First-principles data

With r2SCAN+rVV10, we obtain for dicesium neptunyl tetrachloride (C2/m) a nearest-neighbour Np–O distance of 1.76 Å, a nearest-neighbour Np–Cl distance of 2.65 Å and a nearest-neighbour Cs–O distance of 3.21 Å.
Calculations on CoLiP2O7 (P2_1) with r2SCAN+U yield a hole eff. mass (a direction) of 2.8 m₀.
Calculations on Ta4C2PS (P-6m2) with r2SCAN yield a mean atoms-in-molecules (AIM) charge on Ta of 1.68 e, a mean atoms-in-molecules (AIM) charge on C of -2.01 e, a mean atoms-in-molecules (AIM) charge on P of -1.38 e and a mean atoms-in-molecules (AIM) charge on S of -1.32 e.
Calculations on MoSb2Se (P2_1/c) with r2SCAN yield a real relative permittivity (n² − k²) at 633 nm of 19 and an imaginary part of the dielectric function at 633 nm of 17.